DFT results

DD-RSH-CAM predicts that an antimony atom occupying a magnesium lattice site in magnesium carbodiimide (MgCN₂) in P6₃/mmc (1 in 18) has a calculated E_gap (HOMO-LUMO) of 2.651 eV, a total spin moment per cell of 1 μ_B and a highest spin magnetic moment among all atomic sites of 0.314 μ_B.
HSE06 gives a molybdenum atom occupying a phosphorus lattice site in silver orthothiophosphate (Ag₃PS₄) in Pmn2₁ (1 in 4) a calculated E_gap (HOMO-LUMO) of 0.940 eV, a total spin moment per cell of 1 μ_B and a highest spin magnetic moment among all atomic sites of 0.662 μ_B.